Calculated properties

Formula	Space group	Case	Functional	Remark	Result
Y3ScO6	R-3	-2% uniaxial strain along [11-20]	PBEsol	-	strain energy per atom 3.294 meV atom⁻¹; uniaxial stress (+ tensile, − compressive) -3.788 GPa
LiAs3	C2/m	-	r²SCAN	-	average first-shell bond length around the As site 2.576 angstrom
stannite Cu2HgGeS4	I-42m	-	r²SCAN	-	lowest zone-center optical phonon frequency (negative if imaginary) 44.50 cm⁻¹; lattice thermal conductivity at 300 K, averaged over x, y and z 1.966 W/(m·K); κ_lat ⊥ c at 300 K 2.264 W/(m·K); directionally averaged lattice thermal conductivity at 300 K without isotope scattering 1.980 W/(m·K)
MgB2GeN4	I-42m	-2.4% uniaxial strain along [100]	PBEsol	-	mean atomic volume 8.4 Å^3/atom
Zn2GeSiSb2As2	C2	-	mBEEF	-	m_e* 0.15 m0
NbWS4	P2/m	-	LDA	doubtful: it includes the strain energy of another functional's geometry	mixing enthalpy with respect to P-3m1 NbS2 and P-3m1 WS2 -7.300 meV atom⁻¹
Pt2CuLi	Pmmm	-	TM	-	mean atomic volume 13.2 Å^3/atom
TaW2Ru2	I4/mmm	-	MACE-MPA-0 (machine-learned potential)	-	lowest zone-center optical phonon frequency (negative if imaginary) 67.51 cm⁻¹
Ag2ZnSnTe4	I-4	+2.25% biaxial strain in the (001) plane	r²SCAN	-	lowest zone-center optical phonon frequency (negative if imaginary) 29.04 cm⁻¹
Mo3Te5Se	R3	-	rVV10	-	bulk elastic modulus 40 GPa
gamma-TeO2	-	+1.5% shear strain between [010] and [001]	PET-OMat-S (machine-learned potential)	-	strain energy per atom 0.436 meV atom⁻¹; shearing stress (τ) 0.549 GPa
AgInSn	Pmc21	-	PET-OMat-S (machine-learned potential)	-	Voigt–Reuss–Hill shear modulus 14.22 GPa; VRH Young's modulus 39.12 GPa; VRH Poisson's ratio 0.376; aggregate compressional wave velocity V_P 3.025 km s⁻¹; polycrystalline transverse sound velocity 1.349 km s⁻¹; elastic-constant Debye temperature T_D 156.7 K